Calculated properties

r2SCAN+rVV10 run on vacuum-separated Hf₀.₅Zr₀.₅O₂ (101) slab containing 8 cation planes and constructed from the non-centrosymmetric orthorhombic structure (space group Pca2_1), polar axis c, Hf and Zr in alternate planes, at +3% biaxial strain, bare (remark: not checked against measurements; it may have no barrier to the lower form; only metastable) finished: mean cation Bader charge in cation layer 7 (counted from the polarization's positive face) = 2.64 e, mean cation Bader charge in cation layer 8 (counted from the polarization's positive face) = 2.58 e
r2SCAN on r2SCAN+rVV10 geometries run on organosilicate glass (SiCOH) with CH3/Si = 1/3 (Si₃₀C₁₀O₅₅H₃₀ model), reaction Si-CH3 + NH3 → Si-NH2 + CH4 of one molecule with one Si-CH3 bond, at one 1.83 Å bond picked as typical, with the attacked Si bonded to 3 O and 1 C, and the leaving C to 3 H and 1 Si at angles of 109°, 111° and 112° to the bond (remark: not checked against measurements; the glass is a bond-switching model) finished: energy of the molecule beside the bond before it reacts (relative to the free gas and the empty glass) = -0.23 eV
r2SCAN+rVV10 run on zinc-blende-type ZnO alloyed with Mg at a cation fraction of 41.7%, stress-free, one quasi-random Zn28Mg20O48 cell finished: effective coordination number of Zn = 4.0, mean bond length of Zn = 1.972 Å, effective coordination number of Mg = 4.0, mean bond length of Mg = 1.960 Å, effective coordination number of O = 4.0, mean bond length of O = 1.967 Å
r2SCAN-D4//ωB97X-D3(BJ) run on gaseous CF3CF=CHF, name: (Z)-1,2,3,3,3-pentafluoropropene (remark: not checked against measurements; the ion is twisted about the double bond; the ion is at best metastable) finished: anion vertical detachment energy = 1.56 eV